Calculated properties

1. NiV₂Te₂O₁₀ (space group P-1): r²SCAN+U √⟨u²⟩ per Cartesian component for Ni at 0 K 0.041 angstrom, √⟨u²⟩ per Cartesian component for V at 0 K 0.038 angstrom, √⟨u²⟩ per Cartesian component for Te at 0 K 0.033 angstrom, √⟨u²⟩ per Cartesian component for O at 0 K 0.057 angstrom
2. Ca₄Hf₄O₁₁ (space group Pm): r²SCAN √⟨u²⟩ per Cartesian component for Ca at 0 K 0.050 angstrom, √⟨u²⟩ per Cartesian component for Hf at 0 K 0.028 angstrom, √⟨u²⟩ per Cartesian component for O at 0 K 0.059 angstrom
3. SrLu₂O₄ (space group Fd-3m): r²SCAN √⟨u²⟩ per Cartesian component for Sr at 0 K 0.038 angstrom, √⟨u²⟩ per Cartesian component for Lu at 0 K 0.030 angstrom, √⟨u²⟩ per Cartesian component for O at 0 K 0.055 angstrom
4. 10H-SiC (space group P3m1): r²SCAN √⟨u²⟩ per Cartesian component for Si at 0 K 0.039 angstrom, √⟨u²⟩ per Cartesian component for C at 0 K 0.047 angstrom
5. LaRu₂As₂ (space group I4/mmm): r²SCAN √⟨u²⟩ per Cartesian component for La at 0 K 0.038 angstrom, √⟨u²⟩ per Cartesian component for Ru at 0 K 0.039 angstrom, √⟨u²⟩ per Cartesian component for As at 0 K 0.041 angstrom
6. Sr₂PN₃ (space group Cmce): r²SCAN √⟨u²⟩ per Cartesian component for Sr at 0 K 0.039 angstrom, √⟨u²⟩ per Cartesian component for P at 0 K 0.038 angstrom, √⟨u²⟩ per Cartesian component for N at 0 K 0.055 angstrom
7. Sr₂Cu₃O₄Br₂ (space group I4/mmm): r²SCAN √⟨u²⟩ per Cartesian component for Sr at 0 K 0.042 angstrom, √⟨u²⟩ per Cartesian component for Cu at 0 K 0.042 angstrom, √⟨u²⟩ per Cartesian component for O at 0 K 0.061 angstrom, √⟨u²⟩ per Cartesian component for Br at 0 K 0.050 angstrom
8. ScSn2 (space group I41/amd): r²SCAN √⟨u²⟩ per Cartesian component for Sc at 0 K 0.049 angstrom, √⟨u²⟩ per Cartesian component for Sn at 0 K 0.040 angstrom
9. BaY2S4 (space group Pnma): r²SCAN+rVV10 √⟨u²⟩ per Cartesian component for Ba at 0 K 0.038 angstrom, √⟨u²⟩ per Cartesian component for Y at 0 K 0.040 angstrom, √⟨u²⟩ per Cartesian component for S at 0 K 0.052 angstrom
10. Rb₂NaRhF₆ (space group Fm-3m): r²SCAN √⟨u²⟩ per Cartesian component for Rb at 0 K 0.050 angstrom, √⟨u²⟩ per Cartesian component for Na at 0 K 0.060 angstrom, √⟨u²⟩ per Cartesian component for Rh at 0 K 0.034 angstrom, √⟨u²⟩ per Cartesian component for F at 0 K 0.068 angstrom
11. Ca₃Al₂N₄ (space group C2/c): r²SCAN √⟨u²⟩ per Cartesian component for Ca at 0 K 0.048 angstrom, √⟨u²⟩ per Cartesian component for Al at 0 K 0.043 angstrom, √⟨u²⟩ per Cartesian component for N at 0 K 0.055 angstrom
12. TbIr₂Ge₂ (space group P4/nmm): r²SCAN √⟨u²⟩ per Cartesian component for Tb at 0 K 0.037 angstrom, √⟨u²⟩ per Cartesian component for Ir at 0 K 0.031 angstrom, √⟨u²⟩ per Cartesian component for Ge at 0 K 0.038 angstrom
13. Li2MnSnS4 (space group Pna21): r²SCAN √⟨u²⟩ per Cartesian component for Li at 0 K 0.094 angstrom, √⟨u²⟩ per Cartesian component for Mn at 0 K 0.052 angstrom, √⟨u²⟩ per Cartesian component for Sn at 0 K 0.040 angstrom, √⟨u²⟩ per Cartesian component for S at 0 K 0.057 angstrom
14. I-phase Cu₂MoS₄: r²SCAN+rVV10 √⟨u²⟩ per Cartesian component for Cu at 0 K 0.050 angstrom, √⟨u²⟩ per Cartesian component for Mo at 0 K 0.036 angstrom, √⟨u²⟩ per Cartesian component for S at 0 K 0.054 angstrom
15. LaNiSi (space group I4₁md): r²SCAN √⟨u²⟩ per Cartesian component for La at 0 K 0.038 angstrom, √⟨u²⟩ per Cartesian component for Ni at 0 K 0.047 angstrom, √⟨u²⟩ per Cartesian component for Si at 0 K 0.053 angstrom
16. TlSmS2 (space group R-3m): r²SCAN+rVV10 √⟨u²⟩ per Cartesian component for Tl at 0 K 0.045 angstrom, √⟨u²⟩ per Cartesian component for Sm at 0 K 0.036 angstrom, √⟨u²⟩ per Cartesian component for S at 0 K 0.053 angstrom